Computed values

Al$_{3}$AsSb$_{2}$ [No. 156] by PBEsol => hole mass (harmonic mean over directions) 0.181 m_e
NaCl-type strontium monosulfide, under 1.5 GPa by TPSS => hole mass (harmonic mean over directions) 0.531 m_e
InAl$_{2}$GaS$_{6}$ [No. 146], biaxially strained by +3.6% in the (11$\bar{2}$0) plane, cell otherwise fixed by revPBE => hole mass (harmonic mean over directions) 0.647 m_e
lithium tetrathiophosphate (Li$_{3}$PS$_{4}$) [No. 121], uniaxial strain ∥ [110]: +1% by RPBE+D3 (remark: doubtful) => hole mass (harmonic mean over directions) 1.272 m_e
In$_{3}$GaSe$_{4}$ [No. 156], uniaxial ε_[1$\bar{1}$00] = -1.5%, ε$_{⊥}$ = 0 by PBE+D3(BJ) => hole mass (harmonic mean over directions) 0.144 m_e, energy relative to the unstrained cell 1.372 meV/atom, uniaxial stress, positive in tension -1.025 GPa
Pb5ZnS4Se2 [C2/m] by PBE => hole mass (harmonic mean over directions) 0.291 m_e
ditantalum pentoxide (Ta$_{2}$O$_{5}$) [No. 25] by PBE => hole mass (harmonic mean over directions) 1.884 m_e
SnZnTe$_{2}$ [No. 160] by optB86b-vdW (remark: doubtful: the gap is so narrow that the bands may be inverted) => hole mass (harmonic mean over directions) 0.262 m_e
stannous telluride (SnTe) [No. 194] by r2SCAN => hole mass (harmonic mean over directions) 0.089 m_e; vs measured: SnTe (cubic, Fm-3m): hole mass = 0.13 m_e (first valence band)
diaspore-type HScO$_{2}$ by PBEsol => hole mass (harmonic mean over directions) 2.074 m_e
Al$_{3}$GaO$_{6}$ [No. 146] by PBEsol => hole mass (harmonic mean over directions) 1.753 m_e
Pb3In2O6 [I4/mmm] by AM05 => hole mass (harmonic mean over directions) 1.254 m_e
Hf$_{3}$ZrS$_{3}$Se$_{5}$ [No. 156], (0001) plane strained biaxially by +3.6% by PBE+D3(BJ) => hole mass (harmonic mean over directions) 0.659 m_e, energy relative to the unstrained cell 26.04 meV/atom, mean in-plane stress, positive in tension 4.742 GPa
rock-salt potassium fluoride, under 4 GPa by optB88-vdW (remark: doubtful) => hole mass (harmonic mean over directions) 2.463 m_e
Cs2AgYF6 [Fm-3m], on the lattice of Cs2NaYF6 by rev-vdW-DF2 (remark: doubtful) => hole mass (harmonic mean over directions) 2.061 m_e
Sc2AlN3 [Immm], -3% biaxial strain in the (001) plane by r2SCAN+rVV10 => hole mass (harmonic mean over directions) 0.401 m_e, energy relative to the unstrained cell 32.84 meV/atom, mean in-plane stress, positive in tension -17.37 GPa
WMo$_{3}$S$_{3}$Se$_{5}$ [No. 156], biaxially strained by -3.6% in the (0001) plane, cell otherwise fixed by GFN1-xTB (tight binding) (remark: doubtful: it relaxed to a cell whose proportions differ from the given one's by over 8%) => hole mass (harmonic mean over directions) 0.955 m_e, energy relative to the unstrained cell 29.25 meV/atom, mean in-plane stress, positive in tension -7.404 GPa
Ba$_{2}$PbSn$_{3}$O$_{9}$ [No. 123], under 7.5 GPa by PBE (remark: doubtful) => hole mass (harmonic mean over directions) 1.452 m_e
ScInBi2O6 [R3] by r2SCAN => hole mass (harmonic mean over directions) 3.227 m_e
HfZrO4 [Cmmm], +0.5% biaxial strain in the (001) plane by GLLB-SC => hole mass (harmonic mean over directions) 2.387 m_e
LiAlH4 [I41/a] by PBEsol (remark: doubtful) => hole mass (harmonic mean over directions) 0.983 m_e
Y$_{3}$BiO$_{4}$Se$_{2}$ [No. 38], biaxially strained by +1% in the (010) plane, cell otherwise fixed by LDA (remark: doubtful: the k-points may have missed a band edge, or a crossing of bands) => hole mass (harmonic mean over directions) 0.681 m_e
Na$_{3}$SI [No. 146], at the lattice parameters of Ag$_{3}$SI by PBE+D3(BJ) => hole mass (harmonic mean over directions) 0.767 m_e
W$_{4}$SSe$_{7}$ [No. 156], (0001) plane strained biaxially by -1.2% by PBE => hole mass (harmonic mean over directions) 1.040 m_e
cadmium dibromide (CdBr$_{2}$), nanosheet, at the lattice parameters of HgBr$_{2}$ by PBE+D3(BJ) (remark: doubtful) => hole mass (harmonic mean over directions) 1.718 m_e
Ti$_{2}$SiGeN$_{4}$O$_{2}$ [No. 1] by PBE => hole mass (harmonic mean over directions) 1.814 m_e
NaTlO [No. 186] by PBEsol => hole mass (harmonic mean over directions) 1.532 m_e
CdZnS2 [P3m1], +4.5% biaxial strain in the (11-20) plane by PBEsol+D3 => hole mass (harmonic mean over directions) 0.382 m_e
PtGeO$_{2}$ [No. 99] by LDA (remark: doubtful) => hole mass (harmonic mean over directions) 1.290 m_e
LuPbAsI$_{2}$ [No. 187] by optB88-vdW => hole mass (harmonic mean over directions) 0.913 m_e
KNaMgF$_{4}$ [No. 107] by revPBE+D3(BJ) (remark: doubtful) => hole mass (harmonic mean over directions) 4.086 m_e
Ba3O2Se [P-3m1] by LDA (VWN) => hole mass (harmonic mean over directions) 0.756 m_e